DFT results

Calculations on the (100) surface of AlB5N6 in No. 5 (11.9 Å film) with HISS yield a calculated band gap of 4.27 eV. Calculations on Ti5In2Sb in No. 139 with DFT-HSE06 yield a calculated band gap of 0.00 eV.